Calculated properties

CsCo3O6 [C2/m] / DFT-PBEsol / aggregate compressional wave velocity VP 4.832 km/s / polycrystalline shear wave velocity 2.514 km/s / ΘD (elastic) 347.4 K
Fe2GeO5 [Cmcm] / DFT-PBEsol / total magnetic moment per atom 1.0 Bohr magnetons per atom
Mg5RhAg [P4/mmm], Au on the Ag site (Au_Ag), 1 of 4 replaced / v2-sregTM / mean density of states in a window of roughly ±0.4 eV centred on EF 0.410 states/eV per atom
VRh6Ga [P4/mmm], neutral Rh vacancy defect (Va_Rh) (next to 2 Ga, 8 Rh and 2 V), supercell size: 32 atoms, reference: pure elements / DFT (LDA) (remark: doubtful: it includes the strain energy of another functional's geometry) / energy of formation 2.6 eV
BaCaO2 [Pnma] / hybrid DFT (HSE06) / theoretical largest Eg near the Fermi energy 4.267 eV / theoretical HOMO-LUMO energy gap ΔEHL 4.267 eV
FeRhS4 [P21/c] / DFT-PBEsol / shortest interatomic distance d_min 2.195 Å
In3SbSe2 [I4/mmm], neutral In on the Sb site (In_Sb), supercell of 30 atoms / AM05 / mean density of states in a window of roughly ±0.4 eV centred on EF 0.328 states/eV per atom
Pt2AuSn4(0001) surface [R-3m], slab thickness = 9.2 Å / DFT-PBEsol / surface energy per unit area 0.9 J m-2
Na2CrF4(010) surface [P21/c], slab thickness = 14.0 Å / hybrid DFT (HSE06) / total magnetic moment per atom 0.6 Bohr magnetons per atom
ordered CdS0.25Te0.75 [Pmn21], Hg on the Cd site (Hg_Cd) (site 3 of 3), 1 of 16 replaced / hybrid DFT (HSE06) / cell parameter a 9.031 Å / b-axis lattice constant 7.817 Å / length of lattice vector c 7.392 Å / avg. dopant–NN distance (4 neighbors) 2.783 Å / ΔV_atom/V_atom 0.032 %
CrB-type NbB [Cmcm], Al substituting for B, 1 in 14 / DFT-PBEsol / energy of substitution 2.8 eV
Ba2RuN2 [I4/mmm], La on the Ba site (La_Ba), 1 of 10 replaced / DFT (r2SCAN) / cell parameter a 4.147 Å / length of lattice vector c 12.87 Å / avg. dopant–NN distance (5 neighbors) 2.624 Å / ΔV_atom/V_atom -2.465 %